Calculated properties

formula  space group  theory  remark  electron band mass [m_e]
Mg3Se2Te  Imm2  HSE06  -  0.20
SnGe5Se5Te  #156  WC  doubtful: the gap is so narrow that the bands may be inverted  0.41
KZn2BO3Br2  #155  r2SCAN+D3(BJ)  -  0.44
ScHfSbO6  #149  TASK  -  0.92
ZnHfO3  R-3  WC  -  0.39
Rb2NaAuO  #123  PBEsol+D3  -  0.31
K2NaRbAg2Bi2  #6  BLYP  -  0.15
SrCaO2  I41/amd  mTASK  -  0.57
LiMgZrAu  #216  PBEsol  -  0.36
NaIrTe2  #164  HSE06  -  0.26
Rb3ClI2  P-3m1  r2SCAN+D4  -  0.37
CsRbLi2HfSe4  #3  vdW-DF2  -  0.58